Simulation summary

[r2SCAN ΔSCF on r2SCAN+rVV10 geometries] bare Mo(110) surface, surface Mo atom (bonded to 10 Mo, and to F of the adsorbate; level with the adsorbate-free surface's top heavy atom; one of 3 alike) beside adsorbed atomic F, θ = 0.89 nm⁻² (remark: its lab check passed, but had no case like this): Mo 3d5/2 core-level binding energy (CLBE, Fermi-level reference, aligned to one measured peak) = 227.82 eV, binding energy offset of the molybdenum 3d5/2 photoemission peak from the substrate's own peak = -0.07 eV, Mo 3d5/2 core-level shift excluding final-state screening, relative to the same line of the substrate = 0.12 eV, Mo 3d5/2 core-level shift from the substrate line (final-state part only) = -0.19 eV
[HSE06 on r2SCAN geometries] GaAs (F-43m), ordered alloy with S on 1 of 8 As sites, neutral Ga8As7S cell of symmetry F-43m, in tension along [111], other stresses relaxed (remark: on a coarse k-mesh that may miss the band edges): energy gap E_g at the strain where the r2SCAN stress is largest (top of the filled states to bottom of the empty states, vanishing if the solute adds free electrons or holes) = 0.00 eV
[HISS] interstitial H in amorphous In-Ga oxide (In:Ga = 1:2), 180-atom sample no. 7, Fermi level at the conduction band minimum, against ½H2 (remark: a learned potential made the glass; not checked against measurements): ΔE_f of the most stable configuration among the sites, q = +1 = -0.64 eV, defect formation energy at the lowest-energy site (q = -1, only the hydride counted for q = -1) = 0.24 eV, lowest formation energy over all sites for a hydroxyl next to two trapped electrons at charge -1 = -0.03 eV
[r2SCAN+rVV10] Cl/Ru(0001) with 15.9 Cl atoms nm⁻² adsorbed on the originally clean surface, reaction HCl(g) → Cl(surface) + 1/2 H2(g), simulation cell with a 0.76 nm² cross-section parallel to the surface (remark: this method missed its lab check; a rebuilt layer, which a real surface needn't reach): avg. reaction energy, zero to current coverage = -0.64 eV
[rev-vdW-DF2 with HSE06 band edges] monoclinic Al7 Ga1 N8 (Cm, monoclinic), substitutional phosphorus impurity at the aluminum site, at the 4b lattice site of an ordered alloy, with 4 nitrogen neighbours averaging 1.89 Å from the site, atoms exchanged with the pure elemental phases (remark: not checked against measurements): formation energy for E_F in the middle of the band gap = 3.23 eV, lowest-formation-energy charge state at midgap = 2 e
[HSE06 on r2SCAN geometries] heavily aluminum-doped 3C-SiC (F-43m, doping concentration 1.5×10²¹ cm⁻³, 3.12% C-site substitution), periodic neutral impurities, r2SCAN lattice of the undoped host, spin-orbit coupling neglected (remark: not checked against measurements; the valence band edge is ill-defined): calculated mean energy of the lowest minority-spin impurity band in the gap (above the valence band edge) = 1.11 eV, calculated bottom of the lowest minority-spin impurity band in the gap (above the valence band edge) = 1.10 eV, calculated top of the lowest minority-spin impurity band in the gap (above the valence band edge) = 1.76 eV, occupancy of the lowest minority-spin impurity band in the band gap = 100 %, share on Al of the lowest minority-spin impurity band in the gap = 22 %, contribution of the neighbors of Al to the lowest minority-spin impurity band in the gap = 34 %
[harmonic transition-state theory on RPBE//rev-vdW-DF2] dissociation of adsorbed CHCHCHCHCHCH₂CHC into CHCHCHCHCHCHCHC* and H* on Al-terminated θ-CuAl₂(001): 200 °C forward rate constant, log10(k/s⁻¹) = 3.9, 300 °C forward rate constant, log10(k/s⁻¹) = 5.6, 400 °C forward rate constant, log10(k/s⁻¹) = 6.8, lg(k_rev/s⁻¹) at 300 °C, site-normalised, unit coverages = 5.5
[r2SCAN+rVV10] amorphous hydrogenated silicon carbonitride (a-SiCN:H) containing 39 at.% hydrogen (Si₃₆N₂₂C₂₈H₅₄ model), reaction Si-CH3 + CH3OH → Si-OCH3 + CH4 of one molecule with one Si-CH3 bond, one bond chosen as representative, 1.86 Å long, coordination 3 N + 1 C at the attacked Si and 3 H + 1 Si at the leaving C, angles to the bond at that C 109°, 112°, 113° (remark: this method missed its lab check on reaction energies; the glass is a bond-switching model): ΔG_rxn (25 °C, gas-phase byproduct, each gas at 1 bar) = -1.32 eV, ΔG_rxn (400 °C, gas-phase byproduct, each gas at 1 bar) = -1.24 eV, ΔG_rxn (900 °C, gas-phase byproduct, each gas at 1 bar) = -1.14 eV
[r2SCAN-D4//PBE0-D3(BJ)] gas-phase reaction AlCl3 + H2O → AlCl2(OH) + HCl (remark: not checked against measurements): reaction enthalpy ΔH_r at T = 298 K = 14.9 kJ mol⁻¹
[rev-vdW-DF2//r2SCAN+rVV10] clean TiN(100), trimethylgallium adsorbed, cell footprint 1.16 nm² (remark: not checked against measurements): energy of molecular adsorption, with negative values meaning bound = -1.22 eV
[r2SCAN+rVV10 with HSE06 band edges] greenockite (cadmium(II) sulfide), substitutional iron impurity at the cadmium site (remark: such peaks were too low in GaN; this method missed its lab check on levels): peak emission energy E_em for hole capture at charge 0 (if radiative) = 0.90 eV
[HSE06 hybrid DFT] interstitial O in non-crystalline In-Ga oxide of metal ratio In:Ga = 1:5, at a site where it rests at charge 0 as a peroxide ion, with O bonded to Ga at 1.96 Å, Ga at 1.98 Å, and O bonded to In at 2.06 Å, In at 2.26 Å (remark: a learned potential made the glass; not checked against measurements, and a related check on crystals missed; a single hole may be bound too weakly; one site in one model): (0/1-) CTL below the CBM = 0.98 eV, (1-/2-) CTL below the CBM = 1.81 eV, (0/1-) CTL above the VBM = 2.06 eV, (1-/2-) CTL above the VBM = 1.22 eV